CHCHCHCHC adsorbed on Al/Cu-terminated η2-CuAl(001) (axes b < c < a) was studied in RPBE//rev-vdW-DF2 (remark: the same calculation in rev-vdW-DF2 missed its lab check), where its formation energy (against CH4(g) and H2(g)) equals 7.37 eV. An O atom (bonded to 3 In and 1 Zn; 3.15 Å from the defect) at an O vacancy holding one H (charge -1; as H on metal; the missing O was bonded to 3 In and 1 Zn; nearest metals Zn at 2.1 Å, In at 2.3 Å, In at 2.5 Å, In at 2.5 Å and In at 2.8 Å) in amorphous InGaZnO4 with a low mass density of 5.53 g cm⁻³ was studied in DFT-r2SCAN (remark: such values missed their lab check; a learned potential made the glass; it may ionize in a larger cell; metals trap two of the electrons, and in HSE06 such forms are almost never as stable as charge +1), where its quadrupole coupling C_Q of ¹⁷O equals -2.36 MHz and its field-gradient asymmetry η equals 0.80. Within DFT-HSE06, substitutional Mg on the Al site paired with substitutional C on the Al site in corundum (aluminium oxide) (charge -1, spin 1/2, about C1 symmetry, nucleus: C with 3 O at 1.37 to 1.41 Å, part of the defect and with the most spin) is found to have a principal ¹³C hyperfine value (smallest in size) of 447 MHz, a principal ¹³C hyperfine value (middle in size) of 448 MHz, a principal ¹³C hyperfine value (largest in size) of 694 MHz and a core-polarization part of the isotropic ¹³C hyperfine coupling of -87.2 MHz. Substitutional N on the O site paired with substitutional N on the O site in monoclinic hafnium dioxide (O sites with 3 Hf ligands, mean bond length 2.08 Å, and 3 Hf ligands, mean bond length 2.08 Å, net spin moment 1 μB when the charge is +1 and 0 μB when it is 0) was studied in DFT-r2SCAN (remark: it has rearranged away from the named sites; one charge is never the lowest (negative U); the host also self-traps holes; from an extrapolated curve; such barriers missed their lab check, and real ones can be far lower), where its classical capture barrier from the configuration-coordinate curves (hole capture at charge 0) equals 0.11 eV. Within BEEF-vdW on rescaled rev-vdW-DF2 geometries, diffusion of subsurface N toward the Mo(111) surface (3 N adatoms per cell (5.8 nm⁻²), the most weakly bound one resurfacing from its preferred site at most 2.15 Å deep to its preferred surface site while the rest remain adsorbed) (remark: not checked against measurements) is found to have an overall barrier (without zero-point energy) of 1.32 eV. the reaction Ru(chd)(CO)3* + O* → Ru(cyclo[CH2CHCHCHCHCH])(CO)3* + OH* on Ru(10-15) (chd: 1,3-cyclohexadiene) was studied in rev-vdW-DF2 (remark: the barrier may be far too high, as the path may not begin at the reactant's lowest pose), where its zero-point correction to the forward barrier equals -0.15 eV. An ordered monolayer of the carboxylic acid C9H18O2 (R-COOH → RCOO* + H*, R = octyl, H* on a surface anion) on clean h-La2O3(0001) surface (packing density 4.99 molecules/nm², 2 per supercell) was studied in optB88-vdW on rev-vdW-DF2 geometries (remark: not checked against measurements; includes a rearrangement of the surface), where its reaction energy per molecule (from the uncoated surface and the gas, negative if favourable) equals -2.54 eV. one Li atom on free-standing pristine graphene, at 2% biaxial tension (adsorption geometry, 72-atom sheet under periodic boundary conditions) was studied in r2SCAN+rVV10, where its work function (on the atom's side) equals 3.13 eV.